When [RuI₂(H₂O)₄]⁺ in aqueous solution (octahedral structure, 2S + 1 = 2) is calculated with ωB97M-V/SMD//B3LYP-D4 with 12 explicit outer waters, the total intrinsic atomic orbital charge on the outer waters is 0.62 e. We ran ωB97M-V/SMD//B3LYP-D4 with 12 explicit outer waters on aqueous [Cd(C2H4NO2)2(H2O)2] (octahedral, singlet, ligand bound by 2 amine N and 2 carboxyl O; ligand, in any protonation state: glycinate) and found that its total intrinsic atomic orbital charge on the outer waters is -0.23 e.